First-principles data

According to VASP (PBEsol, Makov-Payne), vacancy on a fourfold site neighboring Sc in HfO2 for Δμ(O) = −3 eV has a thermal trap depth (1st electron) of 1.47 eV, a first-electron relaxation energy of 1.07 eV and an effective correlation energy U of 0.408 eV.